clean Cu2O(111), Cl atom (bonded to Cu of the surface) of the adsorbed product of the step HfCl4 → HfCl3* + Cl*, surface coverage 0.81 nm⁻²
functional: r2SCAN+rVV10
remark: another termination may be more stable; the surface is metastable, as it has a lower form; the product may have lower forms
bond length Cl-Cu (to the surface): 2.07 Å
height above the adsorbate-free surface's top heavy atom: 1.3 Å